## gaseous GeMeEt, name: ethyl(methyl)germanium
ωB97X-D3(BJ) results
Hirshfeld charge on the Ge atom: 0.26 e
Hirshfeld charge on the methyl ligand: -0.13 e
Hirshfeld charge on the ethyl ligand: -0.13 e